Calculated properties

| compound | space group | functional | result |
|---|---|---|---|
| orthorhombic RhF4 (rhodium(IV) fluoride) | Fdd2, #43 | DFT-r2SCAN | rms displacement along one axis at 0 K (Rh) 0.035 Å; rms displacement along one axis at 0 K (F) 0.064 Å |
| cubic MoNbTiV | F-43m, #216 | r2SCAN + SOC | magnetic anisotropy constant 0.063 MJ/m³; magnetic anisotropy energy 0.026 meV per magnetic atom |